Calculated properties

vertical InSe/SiH heterostructure of monolayers by r2SCAN+rVV10 with HSE06 band edges (remark: this method failed a lab check: barrier for holes) => valence band step from InSe to SiH 0.909 eV
hexagonal WSe<sub>2</sub>(0001)/tetragonal SnF<sub>4</sub>(001) by r2SCAN+rVV10 => interface separation energy 0.24 J m⁻², shortest distance across the interface 3.09 Å, interface dipole potential -2.00 eV
orthorhombic Si<sub>2</sub>N<sub>2</sub>O(110)/cubic Ca<sub>3</sub>BiN(110) by r2SCAN+rVV10 => interface separation energy 1.84 J m⁻², shortest distance across the interface 1.67 Å, interface dipole potential 2.06 eV
Ir(001) deposited on Mo<sub>2</sub>N(101) by r2SCAN+rVV10 (remark: the interface didn't stay intact; this method failed its lab check) => work of interfacial separation per unit area 4.68 J m⁻², work of adhesion (capped at twice the metal surface energy) 4.68 J m⁻², angle of contact 72 deg
Y3Si5 on Si(111), with segregated Ti by DFT (r2SCAN) => areal energy density of the interface 0.16 J m⁻²
TaB on a β-Ga<sub>2</sub>O<sub>3</sub>(-201) substrate by DFT (r2SCAN) => areal energy density of the interface 0.63 J m⁻²
hexagonal LiPd(10-10)/orthorhombic PtSi(101) by r2SCAN+rVV10 => interface separation energy 3.33 J m⁻², shortest distance across the interface 2.29 Å, V<sub>CPD</sub> -0.54 eV
tetragonal CuAl<sub>2</sub>(211)/orthorhombic Ba<sub>2</sub>ZnSb<sub>2</sub>(011) by r2SCAN+rVV10 => shortest distance across the interface 2.48 Å, interface dipole potential 0.63 eV
P42/mnm SnO2(110) on F-43m SiC(110) by r2SCAN+rVV10 => interface separation energy 1.81 J m⁻², shortest distance across the interface 1.68 Å, interface dipole potential 0.89 eV
largely disordered Ir<sub>3</sub>Lu gate on Al<sub>2</sub>O<sub>3</sub>, interfacial oxygen 7 nm⁻² by DFT (r2SCAN) (remark: a learned potential made the glass) => separated-electrode WF 3.609 eV
cubic ScAl<sub>3</sub>(100)/monoclinic HfO<sub>2</sub>(111) by r2SCAN+rVV10 => shortest distance across the interface 1.97 Å, interface dipole potential -0.01 eV
monoclinic Pt<sub>3</sub>Si(10-1)/cubic FeS<sub>2</sub>(100) by r2SCAN+rVV10 => shortest distance across the interface 2.22 Å, interface dipole potential 0.73 eV